Calculated properties

Formula, Space group, System, Method, Volume [Å³ per atom]
Ba5Ti8ReO23, "P1, no. 1", -, r2SCAN+U, 12.3
V4Pd21, "I4/m, no. 87", -, r²SCAN, 14.7
RuV2O6, P42/mnm, -, r2SCAN+U, 10.1
Ti2O3(TeO3), "P21, no. 4", -, r2SCAN+rVV10, 12.1
Fe2In3VO9, "P63mc, no. 186", -, r2SCAN+U, 11.9
Mn3WN4, "Pmn21, no. 31", -, r²SCAN, 12.7
YMo4N5, "Pm, no. 6", -, r²SCAN, 12.1
Y3GeTaCl5, "P21/m, no. 11", -, r2SCAN+rVV10, 24.9
HfVB4, "Pbam, no. 55", -, r²SCAN, 9.1
Re4Os5B, P-6m2, -, r²SCAN, 13.5
RuV2O7, "Fmmm, no. 69", -, r2SCAN+rVV10, 13.7
Bi2ZrSnS6, "P21/m, no. 11", -, r2SCAN+rVV10, 23.6
Gd2Ni2O5, "Pna21, no. 33", -, r2SCAN+U, 13.3
Cr2ZnGe, "I4/mmm, no. 139", -, r²SCAN, 14.4
Ce2Co3AlH6, "R-3m, no. 166", spin-restricted, r²SCAN, 9.9
TiMn, "Pm-3m, no. 221", -, r²SCAN, 13.9